When the etch step (*Ge)(*Si)GeF2 + HF(g) + H2O(g) → (*Si)GeF3 + *GeH + H2O(g) (HF breaking the Ge-Ge back bond, with H2O as the proton's relay; once the site has reacted with 1 HF) on (100)-oriented Si0.5Ge0.5 with a 2×1 surface whose dimer atoms each carry one H (at the Ge coordinated before reaction to two F (1.75, 1.77 Å), one Si (2.39 Å) and one Ge (2.42 Å), the 2.42 Å bond breaking, 1.22 nm² cell) is calculated with HSE06-D3(BJ)//r2SCAN+rVV10 with a ωB97M-V cluster correction (remark: not checked against measurements; one random arrangement of the alloy), the pre-reaction coadsorption energy of the two molecules (negative values indicate binding) is -0.89 eV, the E(separated products) − E(separated reactants) is -0.02 eV, the reaction energy ΔEr (free reactants to adsorbed products, desorption excluded) is -0.36 eV and the energy required to desorb the volatile reaction product is 0.34 eV.
We ran rev-vdW-DF2//r2SCAN+rVV10 on the etch step (*Ge)2(*GeH)Ge(OH) + HF(g) + HF(g) → (*Ge)2(*GeH)GeF + HF(g) + H2O(g) (HF replacing OH, with a second HF as the proton's relay) on (100) face of germanium in the 2×1 reconstruction, with each dimer passivated by one OH and one H and OH confined to one side of the row (at the Ge whose 1.80 Å bond ruptures, initially bound to O at 1.80 Å and to Ge at 2.44, 2.45 and 2.52 Å, lateral cell area 1.28 nm²) (remark: not checked against measurements) and found that its pre-reaction coadsorption energy of the two molecules (negative values indicate binding) is -1.63 eV, its E(separated products) − E(separated reactants) is -0.28 eV, its reaction energy ΔEr (free reactants to adsorbed products, desorption excluded) is -1.22 eV and its E_des (both gaseous products together) is 0.93 eV.
When the etch step (*O)3Si(OH) + HF(g) + H2O(g) → (*O)3SiF + H2O(g) + H2O(g) (HF replacing OH, with H2O as the proton's relay) on a-SiO2 with 2.1 OSiMe3/nm² and 2.1 OH/nm² (initial d(Si-O) = 1.60, 1.61, 1.62, 1.65 Å at the reacting Si, 1.62 Å bond broken, cell area 1.45 nm²) is calculated with r2SCAN+rVV10 (remark: not checked against measurements; one patch of a glass that a learned potential made; one site of one small amorphous model), the pre-reaction coadsorption energy of the two molecules (negative values indicate binding) is -1.22 eV, the E(separated products) − E(separated reactants) is -0.11 eV, the energy of reaction for the most favourable site examined, with reactants and products at infinite separation is -0.20 eV, the reaction energy ΔEr (free reactants to adsorbed products, desorption excluded) is -1.32 eV and the E_des (both gaseous products together) is 1.21 eV.
We ran HSE06-D3(BJ)//r2SCAN+rVV10 with a CCSD(T) cluster correction on the etch step (*N)2(*NH)Si(CH3) + HF(g) + H2O(g) → (*N)2SiF(CH3)···*NH2 + H2O(g) (HF adding across the Si-N back bond (to *NH), with H2O as the proton's relay) on (0001) face of beta-Si3N4 carrying 6.0 NH2 and 6.0 NH groups per square nanometer (simulation cell of 1.50 nm²) (remark: not checked against measurements; a proton is already shared or passed in the adsorbed state) and found that its pre-reaction coadsorption energy of the two molecules (negative values indicate binding) is -1.11 eV.